Computed values

* *Ni(C2H5)Cl + *H → *NiCl + *C2H6 on the mixed Al/Ni-terminated NiAl(110) surface: rev-vdW-DF2 (remark: the saddle is only one stage's, and another may be higher; DFT didn't follow the whole path) r(Ni···C) of the scissile bond in the transition structure 2.02 angstrom, d(C–H) at the transition state for the incipient bond 1.61 angstrom, imaginary frequency of the transition state (magnitude, rigid slab) 510 cm-1, net charge on the adsorbate at the saddle point (Bader partitioning) -0.77 e, zero-point vibrational energy correction to the forward reaction barrier 0.03 eV